Simulation summary

silica, PKA on the O sublattice, α-quartz structure, bonded to 2 Si, 180-atom cell at 0 K, kicked about 3° off the line of one of its bonds, away from that neighbour, 43° from pointing at a bonded neighbour, 109° from the c axis, on a line that passes 1.1 Å from the Si atom 1.2 Å ahead, one trajectory after a recoil of 18.8 eV by r²SCAN molecular dynamics => PE at 29.12 fs, referenced to the perfect lattice 13.92 eV, PE at 41.32 fs, referenced to the perfect lattice 15.38 eV, PE at 62.85 fs, referenced to the perfect lattice 13.11 eV, PE at 94.82 fs, referenced to the perfect lattice 13.76 eV, PE at 141.58 fs, referenced to the perfect lattice 13.34 eV, PE at 211.02 fs, referenced to the perfect lattice 12.37 eV
Ge in Fd-3m, recoiling Ge atom, bonded to 4 Ge, 144-atom cell at 0 K, kicked along [-0.04 -0.73 1], 35° from pointing at a bonded neighbour, on a line that passes 0.6 Å from the Ge atom 4.0 Å ahead, one trajectory after a recoil of 51.4 eV by r²SCAN molecular dynamics => PE at 669.55 fs, referenced to the perfect lattice 21.89 eV, PE at 999.03 fs, referenced to the perfect lattice 15.75 eV, PE at 1494.67 fs, referenced to the perfect lattice 11.79 eV
ordered Si₀.₅Ge₀.₅ in F4̄3m, PKA on the Ge sublattice, bonded to 4 Si, 144-atom cell at 0 K, kicked about 3° off [-1-1-1], 3° from pointing at a bonded neighbour, on a line that passes 0.1 Å from the Si atom 2.4 Å ahead, one trajectory after a recoil of 11.9 eV by RPBE on r²SCAN geometries (remark: not checked against measurements) => maximum potential energy along the trajectory relative to the perfect crystal 8.38 eV
Si in Fd-3m, recoiling Si atom, bonded to 4 Si, 144-atom cell at 0 K, kicked along [0.84 -0.49 -1], 15° from pointing at a bonded neighbour, on a line that passes 0.6 Å from the Si atom 2.3 Å ahead, one trajectory after a recoil of 14.3 eV by RPBE on r²SCAN geometries (remark: not checked against measurements) => maximum potential energy along the trajectory relative to the perfect crystal 10.85 eV
alumina, PKA on the Al sublattice, corundum structure, bonded to 6 O, 190-atom cell at 0 K, kicked along [1 -0.1 -0.9 0.02], 42° from pointing at a bonded neighbour, on a line that passes 0.5 Å from the Al atom 2.8 Å ahead, one trajectory after a recoil of 88.7 eV by RPBE on r²SCAN geometries (remark: not checked against measurements) => maximum potential energy along the trajectory relative to the perfect crystal 59.84 eV
SiC in P63mc, recoiling C atom, 4H polytype, on one of the polytype's inequivalent sites, bonded to 4 Si, 192-atom cell at 0 K, kicked along [0.59 -1 0.41 -0.04], 34° from pointing at a bonded neighbour, on a line that passes 0.4 Å from the C atom 3.0 Å ahead, one trajectory after a recoil of 29.7 eV by RPBE on r²SCAN geometries (remark: not checked against measurements) => maximum potential energy along the trajectory relative to the perfect crystal 24.23 eV
silicon nitride, PKA on the N sublattice, β-Si3N4 structure, off the threefold axes, bonded to 3 Si, 182-atom cell at 0 K, kicked along [0.21 -0.78 0.57 1], 27° from pointing at a bonded neighbour, on a line that passes 0.8 Å from the Si atom 1.5 Å ahead, one trajectory after a recoil of 24.8 eV by r2SCAN (remark: not checked against measurements) => maximum potential energy along the trajectory relative to the perfect crystal 19.24 eV
carbon in Fd3̄m, PKA on the C sublattice, bonded to 4 C, 184-atom cell at 0 K, kicked along [0.69 1 -0.38], 54° from pointing at a bonded neighbour, on a line that passes 0.8 Å from the C atom 4.3 Å ahead, one trajectory after a recoil of 46.9 eV by r²SCAN molecular dynamics => PE at 24.5 fs, referenced to the perfect lattice 37.88 eV, PE at 37.18 fs, referenced to the perfect lattice 35.88 eV, PE at 54.44 fs, referenced to the perfect lattice 32.34 eV, PE at 81.93 fs, referenced to the perfect lattice 31.47 eV, PE at 122.04 fs, referenced to the perfect lattice 30.02 eV, PE at 181.55 fs, referenced to the perfect lattice 26.09 eV
magnesium oxide in Fm3̄m, PKA on the O sublattice, bonded to 6 Mg, 184-atom cell at 0 K, kicked about 3° off [111], 53° from pointing at a bonded neighbour, on a line that passes 0.2 Å from the Mg atom 3.6 Å ahead, one trajectory after a recoil of 67.5 eV by r2SCAN (remark: not checked against measurements) => maximum potential energy along the trajectory relative to the perfect crystal 47.62 eV